Computed values

AlBrI3 adsorbed on Al-terminated D023-ZrAl3(110); r2SCAN+rVV10//rev-vdW-DF2 (remark: the same calculation in rev-vdW-DF2 missed its lab check; some starts fell apart, so it may be short-lived); formation energy referenced to solid Al and gas-phase HBr, HI and H2: -6.26 eV
Hf(cyclo[CCHCHCHCH])(N(CH3)2)3 adsorbed on Hf/N-terminated HfN(100); r2SCAN+rVV10//rev-vdW-DF2 (remark: the same calculation in rev-vdW-DF2 missed its lab check; an adsorbate's ring lies on the surface, and has nearly left its metal); formation energy referenced to solid Hf and gas-phase CH4, NH3 and H2: 6.47 eV
near-interfacial O vacancy in the am-Al2O3/ZnO(11-20) heterostructure, 1.3 Å into the amorphous Al2O3 from interface 2, at a site bonded to 2 Al + 1 Zn, Fermi level at the VBM of ZnO, against O2 molecules; HSE06 hybrid DFT (remark: one site in one model; not checked against measurements); formation energy of the defect with charge q = 0: 5.32 eV
In_i near the a-HfO2/a-InGaZn4O7 interface, 0.4 Å into the amorphous HfO2 from interface 1, bonded to 4 O at charge +3, bonded to 3 O at charge +1, Fermi level at the VBM of amorphous InGaZn4O7, against tetragonal In; HISS (remark: one site in one model; includes a wider rearrangement of the stack; the defect moves or rebonds away from this site; not converged with the cell's size; a hybrid's energy for a metal is a doubtful reference; not checked against measurements); formation energy of the defect with charge q = +2: -4.20 eV; formation energy of the defect with charge q = +1: -1.09 eV
In on Al's site near the interface of Al2O3 on As-terminated In0.5Ga0.5As(001), 5.1 Å into the amorphous Al2O3 from interface 1, the upper As-terminated (001) face of In0.5Ga0.5As against Al2O3, at a site bonded to 5 O, Fermi level at the VBM of In0.5Ga0.5As, against tetragonal In and fcc Al; HSE06 hybrid DFT (remark: one site in one model; includes a wider rearrangement of the stack; not converged with the cell's size; a hybrid's energy for a metal is a doubtful reference; not checked against measurements); formation energy of the defect with charge q = -2: 5.79 eV
interstitial H near the interface of HfO2 on GaN(0001), 4.6 Å into the amorphous HfO2 from interface 2, the N face, (000-1), of GaN against HfO2, bonded to 1 O at charge +1, bonded to 3 Hf at charge -1, Fermi level at the VBM of GaN, against H2 molecules; HISS (remark: one site in one model; the H stays a proton, with its electrons on the stack's own atoms; not converged with the cell's size; not checked against measurements); formation energy of the defect with charge q = 0: 1.28 eV
SiH3SiH2* on N(CH3)2-precovered Si-terminated t-WSi2(112) (4.0 N(CH3)2 per nm²), 1.24 nm² cell; rev-vdW-DF2 (remark: this method missed its lab check on clean surfaces); formation energy w.r.t. SiH4(g) + H2(g): -0.45 eV; change in adsorption energy relative to the clean surface (positive = weaker binding): 0.51 eV
CH2CH2I adsorbed on Ru(0001) precovered with 5.9 Cl per nm², 1.02 nm² cell; r2SCAN+rVV10//rev-vdW-DF2 (remark: the same calculation in rev-vdW-DF2 missed its lab check on clean surfaces); formation energy E_f with respect to gaseous CH4, HI and H2: 1.12 eV
an O vacancy holding one H in amorphous In-Si oxide (In:Si = 14:1), mean over sites, Fermi level at the conduction band minimum, against ½O2 and ½H2; HISS (remark: a learned potential made the glass; not checked against measurements); formation energy at charge +1: 3.26 eV
Cu(cyclo[CCH2CH2CHCHCH2CH2CH]) adsorbed on Al/Cu-terminated θ-CuAl2(101); RPBE//rev-vdW-DF2 (remark: the same calculation in rev-vdW-DF2 missed its lab check); formation energy (reference species: Cu(s), CH4(g), H2(g)): 9.91 eV
near-interface Si vacancy in Si2N2O/Si(001), 2.3 Å into the Si from interface 1, at a site bonded to 4 Si, Fermi level at the VBM of Si, against Si; r2SCAN meta-GGA (remark: one site in one model; includes a wider rearrangement of the stack; not checked against measurements); formation energy of the defect with charge q = 0: 2.99 eV
HCOO/Ir(100) adsorption system; r2SCAN+rVV10//rev-vdW-DF2 (remark: the same calculation in rev-vdW-DF2 missed its lab check); formation energy E_f with respect to gaseous H2O, CH4 and H2: 1.04 eV